Computed values

DFT (r2SCAN) run on Hf2Ti2C3 (space group C2/m) finished: volumetric mass density = 8.88 g cm⁻³, ΔE vs. competing phases = 10 meV atom⁻¹, density of states at the Fermi energy = 0.34 per eV per atom
DFT (r2SCAN) run on AgMg2InSe4 (space group Pmn21) finished: volumetric mass density = 4.49 g cm⁻³, ΔE vs. competing phases = 7 meV atom⁻¹, atomization energy per atom = 3.35 eV atom⁻¹
rev-vdW-DF2 run on YAlC (space group P4/nmm), treated as non-magnetic finished: volumetric mass density = 4.25 g cm⁻³, density of states at the Fermi energy = 0.25 per eV per atom
r²SCAN+U run on KNiSbO4 (space group C2) finished: volumetric mass density = 4.58 g cm⁻³, ΔE vs. competing phases = 5 meV atom⁻¹
DFT (PBEsol) run on In4SbS8 (space group Cm) finished: volumetric mass density = 4.34 g cm⁻³, density of states at the Fermi energy = 0.35 per eV per atom
DFT (r2SCAN) run on MgCdSi2As4 (space group I-4) finished: volumetric mass density = 4.33 g cm⁻³, ΔE vs. competing phases = -2 meV atom⁻¹, atomization energy per atom = 3.26 eV atom⁻¹
DFT (r2SCAN) run on Fe2Co3Al (space group P-3m1) finished: volumetric mass density = 7.66 g cm⁻³, ΔE vs. competing phases = -1 meV atom⁻¹, atomization energy per atom = 4.86 eV atom⁻¹, density of states at the Fermi energy = 0.15 per eV per atom
r²SCAN+rVV10 run on α-SnS (space group Pnma) finished: volumetric mass density = 5.10 g cm⁻³, ΔE vs. competing phases = -87 meV atom⁻¹, atomization energy per atom = 3.79 eV atom⁻¹; vs observed: density 5.22 g/cm³ (orthorhombic, 298 K), cohesive energy 682 kJ/mol (heats of formation)
r²SCAN+rVV10 run on TaVW (space group Imma) finished: volumetric mass density = 14.42 g cm⁻³, ΔE vs. competing phases = 15 meV atom⁻¹, atomization energy per atom = 7.36 eV atom⁻¹, density of states at the Fermi energy = 0.44 per eV per atom
DFT (r2SCAN) run on SrO2 (space group I4/mmm) finished: volumetric mass density = 4.76 g cm⁻³, ΔE vs. competing phases = 9 meV atom⁻¹, atomization energy per atom = 4.58 eV atom⁻¹; vs observed: density 4.78 g/cm³ (tetragonal, 298 K)
DFT (r2SCAN) run on Pt3Cd2 (space group P4/m) finished: volumetric mass density = 16.17 g cm⁻³, ΔE vs. competing phases = 17 meV atom⁻¹, atomization energy per atom = 4.16 eV atom⁻¹, density of states at the Fermi energy = 0.43 per eV per atom
DFT (r2SCAN) run on SrV2O6 (space group Pnma) finished: volumetric mass density = 4.22 g cm⁻³, ΔE vs. competing phases = -3 meV atom⁻¹, atomization energy per atom = 5.95 eV atom⁻¹
DFT (r2SCAN) run on B2 YCd finished: volumetric mass density = 6.40 g cm⁻³, ΔE vs. competing phases = -63 meV atom⁻¹, atomization energy per atom = 2.99 eV atom⁻¹, density of states at the Fermi energy = 0.82 per eV per atom
rev-vdW-DF2 run on SnSbSe (space group C2/m) finished: volumetric mass density = 5.58 g cm⁻³, ΔE vs. competing phases = 191 meV atom⁻¹, density of states at the Fermi energy = 0.03 per eV per atom
DFT (r2SCAN) run on Fe3Ge2 (space group R-3m) finished: volumetric mass density = 7.53 g cm⁻³, ΔE vs. competing phases = 24 meV atom⁻¹, atomization energy per atom = 4.39 eV atom⁻¹, density of states at the Fermi energy = 0.51 per eV per atom
DFT (r2SCAN) run on CuZn3InS5 (space group P1) finished: volumetric mass density = 4.39 g cm⁻³, ΔE vs. competing phases = 11 meV atom⁻¹, atomization energy per atom = 3.38 eV atom⁻¹